Calculated properties

Q: What does HISS give for tetragonal HfTiZr₄Si₄ (space group #83)?
A: The average volume per atom is 17.9 Å^3/atom.

Task: estimate the PET-MAD-S 1.6 (machine-learned potential) result for SrBaSb (space group I4/mmm).
Answer: modulus of rigidity (Hill average) 20.66 GPa, Young's modulus E in the Hill approximation 49.98 GPa, C11 52.24 GPa, C12 7.65 GPa, C13 17.28 GPa and C33 77.46 GPa